{"compound": "tetragonal AsNiRh(1 1 1) slab", "space_group": "P4/nmm", "method": "PET-MAD, on structures that it relaxed and DFT didn't", "remark": "on (111), next to Ni and Rh", "barrier to splitting gaseous N2 by a learned potential, which relaxed the structures [eV]": 3.26, "barrier to splitting adsorbed N2 by a learned potential, which relaxed the structures [eV]": 3.57, "transition-state energy for splitting N2 by a learned potential, which relaxed the structures [eV]": 3.26, "energy of N2's fragments side by side by a learned potential, which relaxed the structures [eV]": 2.85}